| Formula | Symmetry | System | Theory | Remark | Result |
|---|---|---|---|---|---|
| clean W(110) | - | C atom (in C8H23N4Ti; bonded to 3 H and N; one of 6 alike) of reacted Ti(NMe2)4 (split into C8H23N4Ti (on W) and H (on W)), surface coverage 0.88 nm⁻² | r2SCAN ΔSCF on r2SCAN+rVV10 geometries | not checked against measurements; other products may be lower | initial-state part of the C 1s shift (relative to C bonded to 3 H and N in gaseous Ti(NMe2)4, a mean over 8 such atoms, after adding the adsorbate-free surface's work function) 2.05 eV |
| SiO₂ on 4H-SiC(0001) and (000-1) | - | C atom (bonded to 3 Si at 1.77 to 1.78 Å; 2.1 Å from the defect's centre; 5.9 Å into the 4H-SiC from the interface at the C face (000-1) of 4H-SiC) at a Si vacancy (charge -3; spin moment 1 μB; 3.8 Å into the 4H-SiC from the interface at the C face (000-1) of 4H-SiC) in a stack | PBEsol ΔSCF on HSE06 geometries | atoms' shifts narrowly missed their lab check; one small model of the interface | C 1s initial-state shift with respect to the average binding energy in the interior of the 4H-SiC without the defect -2.63 eV; final-state (FS) part of the carbon 1s photoemission line shift from the interior average of the 4H-SiC in the absence of the defect -0.25 eV |
| bare NiAl(110) | - | C atom (bonded to 3 H and Al; one of 2 alike) of intact adsorbed AlMe2(OiPr), coverage 1.08 per nm² | r2SCAN ΔSCF on r2SCAN+rVV10 geometries | not checked against measurements | initial-state part of the C 1s shift (relative to C bonded to 3 H and Al in gaseous AlMe2(OiPr), after adding the adsorbate-free surface's work function) 0.11 eV |
| bare (100)-oriented silicon surface with asymmetric dimers in a primitive (2×2) pattern | - | C atom (in C6H7; bonded to H and 2 C; one of 4 alike) of reacted Pt(MeCp)Me3 (split into C8H13Pt (on Si) and CH3 (on Si)), surface coverage 0.85 nm⁻² | r2SCAN ΔSCF on r2SCAN+rVV10 geometries | not checked against measurements; other products may be lower | initial-state part of the C 1s shift (relative to C bonded to H, 2 C and Pt in gaseous Pt(MeCp)Me3, a mean over 4 such atoms) 0.89 eV |
| clean (111) surface of Cu₂O | - | C atom (in C11H19O2; bonded to O and 2 C; one of 2 alike) of reacted 2,2,6,6-tetramethyl-3,5-heptanedione (enol) (split into C11H19O2 (on Cu) and H (on O)), surface coverage 0.81 nm⁻² | r2SCAN ΔSCF on r2SCAN+rVV10 geometries | not checked against measurements; another termination may be more stable; the surface is metastable, as it has a lower form; includes a rearrangement of the slab; other products may be lower | initial-state part of the C 1s shift (relative to C bonded to O and 2 C in gaseous Hthd, a mean over 2 such atoms) 1.19 eV |
| C | Fd-3m | Pt on C's site, charge +2, atom: C with 3 C at 1.50 to 1.51 Å and 1 Pt at 1.85 Å, 1.9 Å from the defect | r2SCAN ΔSCF | such values missed their lab check; one k-point can split like atoms by about 0.3 eV | C 1s initial-state CLS vs. defect-free bulk 2.26 eV |
| hydroxylated m-HfO₂(-111) with terminal and bridging OH coverages of 2.3 and 2.3 nm⁻² | - | C atom (bonded to O and Co; one of 6 alike) of intact adsorbed dicobalt hexacarbonyl tert-butylacetylene, surface coverage 0.76 nm⁻² | r2SCAN ΔSCF on r2SCAN+rVV10 geometries | not checked against measurements | initial-state part of the C 1s shift (relative to C bonded to O and Co in gaseous CCTBA, a mean over 6 such atoms) 0.82 eV |
| clean (100) surface of TiN | - | C atom (in C2H6N; bonded to 3 H and N; one of 2 alike) of the adsorbed product of the step Sn(NMe2)4 → Sn(NMe2)3* + NMe2*, surface coverage 0.86 nm⁻² | r2SCAN ΔSCF on r2SCAN+rVV10 geometries | not checked against measurements; the product may have lower forms | initial-state ΔBE of C 1s (reference: C bonded to 3 H and N in Sn(NMe2)4 vapor, work function of the adsorbate-free surface added) -0.17 eV |